According to r2SCAN, a Si dangling bond (backed by three O) with added OH near the interface of nitrided SiO2 on Si(001) (5.9 Å into the amorphous SiO2 from interface 1) (remark: one site in one model; the site was built around H, so may be tight; a lower structure may be missing; not checked against measurements) has a binding energy (positive if bound) relative to a free OH radical, charge 0 before and after of 5.65 eV, a binding energy (positive if bound) relative to a free OH radical (Fermi level at the VBM of Si) of 5.65 eV, a binding energy (positive if bound) relative to a free OH radical (Fermi level at mid-gap of Si) of 5.65 eV and a binding energy (positive if bound) relative to a free OH radical (Fermi level at the CBM of Si) of 5.65 eV.